Compound & Symmetry & Case & Functional & Remark & Result \\
\hline
Sn4Sb5Te3 & P-3m1 & - & r2SCAN+rVV10 & - & average 700–1350 nm optical absorption per particle volume for a small spherical nanoparticle in water 1.4 μm² per μm³; average 400–700 nm optical absorption per particle volume for a small spherical nanoparticle in water 7.7 μm² per μm³ \\
LiScCu$_{2}$Al$_{4}$ & I4/mmm, No. 139 & - & DFT-r2SCAN & - & formation energy -0.3 eV atom⁻¹ \\
TaSe2Br2 & C2/m & - & r2SCAN+rVV10 with independent particles and HSE06's gap, where absorption reaches 1 per μm & by direct transitions alone, 0.15 eV above the indirect gap & optical absorption edge taken at α = 1 μm⁻¹ 1.56 eV \\
Na$_{2}$ZnS$_{2}$ & Ibam, No. 72 & temperature: 300, bands: hse06, carriers: holes, doping: 19 & strained cells' stresses (r2SCAN) & - & longitudinal elastic constant c$_{l}$ (input to AMSET) 57 GPa \\
YPt$_{2}$Al$_{2}$ & I4/mmm, No. 139 & - & DFT-r2SCAN & - & cell volume per atom 18 Å^3/atom \\
Ga$_{4}$SiS$_{4}$ & I$\bar{4}$, No. 82 & - & r2SCAN+rVV10 & - & net magnetic moment μ 0.0 μB/atom \\
La2NiIrSi2 & Imm2 & - & r2SCAN+rVV10 & - & calculated density 7.75 g/cm³; E$_{compound}$ − E$_{competing}$ phases 42 meV per atom; cohesive energy of the solid 5.96 eV atom⁻¹; electronic DOS g(E$_{F}$) 0.71 per eV per atom \\
Y$_{2}$PPo & R$\bar{3}$m, No. 166 & - & r2SCAN+rVV10 & - & net magnetic moment μ 0.0 μB/atom \\
CsClF & I4/mmm, No. 139 & - & HSE06, on the structure from r2SCAN & - & ion-clamped dielectric constant from the HSE06 hybrid functional 2.52 \\
Zr$_{2}$NiAs$_{2}$ & P$\bar{6}$m2, No. 187 & - & DFT-PBEsol & - & calculated density 7.39 g/cm³; electronic DOS g(E$_{F}$) 0.71 per eV per atom \\
BaSrLaGaO$_{5}$ & Ima2, No. 46 & spin-unpolarized & DFT-r2SCAN & - & theoretical minimum vertical gap between the valence and conduction bands 4.11 eV \\
Rb$_{2}$Sr(TeO$_{3}$)$_{2}$ & R$\bar{3}$m, No. 166 & - & DFT-r2SCAN & - & formation energy -1.8 eV atom⁻¹ \\